HfSnTe4 (P3m1), substitutional iodine impurity at the tellurium site (site 3 of 4), 1/16 substitution by rev-vdW-DF2 → ΔE_sub -0.4 eV
NiAu2Zn, (110) film, about 8 Å thick by DFT (PBEsol) → lattice parameter a 4.032 Å, unit cell dimension b 7.060 Å, mean nearest-neighbour distance 2.505 Å, distance between the outermost atomic planes 6.301 Å
Sn2GeSe6 (C2/m), sheet, 1 layer by r2SCAN+D3(BJ) → cleavage energy 0.3 J/m^2
In5GaP6 (P1), substitutional silicon impurity at the phosphorus site (site 2 of 3), 1/18 substitution by DFT (LDA) (remark: doubtful: it includes the strain energy of another functional's geometry) → ΔE_sub 1.6 eV
Ir4BiAs3S4 (R3) by GW (G₀W₀@r2SCAN) → theoretical band-gap energy 1.7 eV
ordered In0.75Ga0.25As (P3m1), (11-20) face, d_slab = 10.5 Å by DFT (r2SCAN) → electron affinity (EA) 4.1 eV
alpha-CV2, (001) face, d_slab = 7.5 Å by DFT (PBEsol) → electronic DOS in a window of about ±0.2 eV centered on the Fermi energy 0.665 states/eV per atom
La2InBi5 (Cmmm) by DFT (r2SCAN) → lattice parameter a 9.670 Å, unit cell dimension b 9.961 Å, c 5.121 Å
Cs3Ag2Cl3I2 (I4/mmm) by DFT (PBEsol) → E_f -1.3 eV atom⁻¹
ordered Hf0.5Zr0.5STe, substitutional antimony impurity at the tellurium site in a sheet, 25% Sb substitution by r2SCAN+rVV10 → theoretical highest occupied to lowest unoccupied eigenvalue gap 0.000 eV
In2Al4As3Sb3 (P1), substitutional sulfur impurity at the arsenic site (next to 3 Al and 1 In), 1/6 substitution by MS2 (remark: doubtful: it includes the strain energy of another functional's geometry) → ΔE_sub 0.5 eV
AsP3 (Cm), sheet, 1L nanosheet by r2SCAN+D3(BJ) → cleavage energy 0.3 J/m^2